HSE06 on r2SCAN geometries gives an O atom (bonded to 1 In, 1 Ga and 1 Zn at 1.84 to 2.14 Å) in amorphous InGaZnO4 with a low mass density of 4.75 g cm⁻³ (quenched, defect-free, sample ID 8) (remark: such values missed their lab check; a learned potential made the glass) a quadrupole coupling C_Q of ¹⁷O of 6.02 MHz.